clean Si(111)-2×2 with adatoms, reaction SiHCl3(g) → SiCl3* + H* (dissociative adsorption; SiCl3 goes to the Si rest atom and H to the Si adatom) at an adatom and the nearest rest atom (bare Si and bare Si), simulation box cross-sectional area: 1.54 nm2 | r²SCAN+rVV10 | length of the new Si-Si bond in the product: 2.34 Å | H–Si interatomic distance for the new bond in the product structure: 1.50 angstrom